three-pulse thermal ALD process for NiAl with Ni(CH₂CHCH₂)₂ first, AlCl₃ second and H₂ third on Al- and Ni-co-terminated NiAl(110), doses: 10 Pa for 2 s then 100 Pa for 10 s then 100 Pa for 10 s, with 5 s purges by a mean-field microkinetic model on rev-vdW-DF2 (worse than guessing on published processes) (remark: this model missed its lab check; growth from the precursor alone may be false; the model has no sink for the precursor's carbon, so any that stays limits growth; no growth of NiAl, with solid C favoured; that may be false, as this functional puts deposition too far uphill; not yet steady) => net Al GPC at 100 °C 0.00 atoms/nm², net Ni GPC at 100 °C 0.089 atoms/nm²
thermally driven ALD of Al₃Ta on (110)-oriented, Al-terminated Al₃Ta with TaI₅ pulsed first, Al(N(CH₃)₂)3 second and H₂ third, doses: 10 Pa for 2 s then 100 Pa for 10 s then 100 Pa for 10 s, with 5 s purges by a mean-field microkinetic model on r²SCAN+rVV10//rev-vdW-DF2 (worse than guessing on published processes) (remark: this model missed its lab check; growth from the precursor alone may be false; some by-products' volatility is assumed; saturation is unsure, as dense layers rebuild the surface; no growth of Al3Ta, with solid TaC favoured; that may be false, as this functional puts deposition too far uphill) => net Al GPC at 100 °C 0.00 atoms/nm², net Ta GPC at 100 °C 0.00 atoms/nm²
IrAl film growth from [Ir(acac)3]–Al(CH₃)₃–H₂ thermal ALD cycles on IrAl(110) terminated by both aluminum and iridium, doses: 10 Pa for 2 s then 100 Pa for 10 s then 100 Pa for 10 s, with 5 s purges, acac: acetylacetonate by a mean-field microkinetic model on optB88-vdW//rev-vdW-DF2 (worse than guessing on published processes) (remark: this model missed its lab check; the model has no sink for the precursor's carbon, so any that stays limits growth; no growth of IrAl, with solid Al2O3 favoured; that may be false, as this functional puts deposition too far uphill; not yet steady) => net Al GPC at 200 °C 0.0080 atoms/nm², net Ir GPC at 200 °C 0.0080 atoms/nm²
thermal ALD of TiAl on Al-terminated γ-TiAl(110) from Ti(N(CH3)2)4, then AlH3(N(CH3)3), doses: 10 Pa for 2 s then 100 Pa for 10 s, with 5 s purges by a mean-field microkinetic model on optB88-vdW//rev-vdW-DF2 (worse than guessing on published processes) (remark: this model missed its lab check; the model has no sink for the precursor's carbon, so any that stays limits growth; some by-products' volatility is assumed; saturation is unsure, as dense layers rebuild the surface; no growth of TiAl, with solid AlN favoured; that may be false, as this functional puts deposition too far uphill; the co-reactant alone keeps depositing its own metal; a gap in growth may be false, as a full layer can jam in the model) => net Al GPC at 400 °C 0.00 atoms/nm², net Ti GPC at 400 °C 0.00 atoms/nm²